DFT results

With r2SCAN+rVV10, we obtain for a single Sn adatom on the bare wurtzite ZnO(10-10) surface (remark: this method missed its lab check on metal adatoms; one such structure, met by chance) an adsorption energy from the free atom, once it has entered or rearranged the surface of -3.000 eV.
With PBEsol, we obtain for a single Co adatom on Cl-covered Rh(111) (θ_Cl = 0.25 ML) (remark: the same calculation in r2SCAN+rVV10 missed its lab check on metal adatoms; the added element's arrangement is assumed; one such structure, met by chance) an adsorption energy from the free atom, once it has entered or rearranged the surface of -4.564 eV.